{"formula": "CsTe2", "sg": "C2", "xc": "r2SCAN+rVV10", "magnetization M [μ_B/atom]": 0.00}
{"formula": "Ca2Cu2Cl", "sg": "P63/mmc, #194", "xc": "r2SCAN+rVV10", "magnetization M [μ_B/atom]": 0.00}